{"formula": "CsCl-type RhAl(110) + 8.0 C/nm² (random deposition, annealed)", "case": "sample-averaged (N = 2), 100 Å² surface area per cell", "xc": "DFT-r2SCAN", "avg. Al-C bond length, deposit–substrate [Å]": 2.03, "avg. Rh-C bond length, deposit–substrate [Å]": 2.16}